First-principles data

SevenNet-0 (machine-learned potential) predicts that CaSrRu2O6 [Imm2] has a shear modulus (VRH average) of 38.49 GPa, an E_VRH of 106.8 GPa, a Poisson's ratio (Voigt–Reuss–Hill average) of 0.387, a longitudinal acoustic velocity (polycrystalline average) of 6.013 km s⁻¹, a polycrystalline transverse sound velocity of 2.579 km s⁻¹ and a θ_D from the mean sound velocity of 376.7 K.